Simulation summary

formula & symmetry & case & theory & remark & metastable (2-/3-) triple acceptor level above the valence band [eV] \\
\hline
monoclinic HfO$_{2}$ & P2$_{1}$/c & hafnium vacancy complexed with substitutional tin on the hafnium site (VHf–SnHf) & DFT (r2SCAN) & the host may rearrange around Sn_Hf–v_Hf(-2); Sn_Hf–v_Hf can rearrange into a lower defect & 1.36 \\